First-principles data

S-for-Ni substitution at the CSL interface of NiAl(110) and 3C-SiC(111) (Si-terminated), energetically preferred site, 1.16 nm² of interface per solute atom, 10:14 surface cells matched at 10.9°, mismatch strain of 1.4% and -0.6% taken up by SiC | DFT (r2SCAN) (remark: an idealized interface, with no sites tried inside the SiC) | Voronoi atomic volume of segregated S 15.1 Å3